DFT results

Q: What does PET-OMAD-S (machine-learned potential) give for WMo$_{2}$Al in #131?
A: The arithmetic mean of the Voigt and Reuss shear moduli is 133.4 GPa, the VRH Young's modulus is 336.6 GPa, the stiffness matrix element C11 is 464.2 GPa, the stiffness matrix element C12 is 121.0 GPa, the stiffness matrix element C13 is 116.8 GPa and the stiffness matrix element C33 is 479.0 GPa.